HSE06 run on RhSCl [P3̄m1] finished: complexity factor of the holes in HSE06 = 1.1, hole mass in HSE06, in the lightest direction = 1.10 mₑ, hole mass in HSE06, in the heaviest direction = 5.40 mₑ, least vertical distance from the holes' band to the next, near its edge, in HSE06 = 1.74 eV, assured complexity factor of the holes in HSE06 = 1.1, assured density-of-states mass of the holes in HSE06 = 1.57 mₑ
HSE06 run on Na₂ThAs₂ [P3̄m1] finished: complexity factor of the holes in HSE06 = 2.7, hole mass in HSE06, in the lightest direction = 0.40 mₑ, hole mass in HSE06, in the heaviest direction = 4.42 mₑ, least vertical distance from the holes' band to the next, near its edge, in HSE06 = 0.21 eV, assured complexity factor of the holes in HSE06 = 2.5, assured density-of-states mass of the holes in HSE06 = 1.01 mₑ